First-principles data

We ran r2SCAN meta-GGA on hexagonal Sc<sub>4</sub>GeN<sub>3</sub> (space group No. 194) and found that its shear elastic modulus is 120 GPa and its E is 289 GPa.
When scandium aluminate perovskite (space group No. 62) is calculated with r2SCAN+rVV10, the shear elastic modulus is 134 GPa and the E is 338 GPa. In the lab, ScAlO3 (Pnma) shows a shear modulus of 140 GPa (perovskite, isotropic aggregate).